DFT results

compound & system & method & remark & surface formation energy (mean of both faces, relative to the equally strained crystal) [J/m²] & energy relative to the unstrained bulk monoclinic (P21/c) phase [meV per cation] & magnitude of the vacuum potential step across the slab [eV] \\
\hline
a free-standing (110) film of 6 cation layers cut from tetragonal (P42/nmc) HfO2 & indexed on a 3.6 × 3.6 × 5.2 Å cell, at +1.5% biaxial strain, bare, held to its symmetry & PBEsol on r2SCAN+rVV10 geometries & not checked against measurements; keeps its phase only while its symmetry is held & 2.0 & 717.4 & 0.00 \\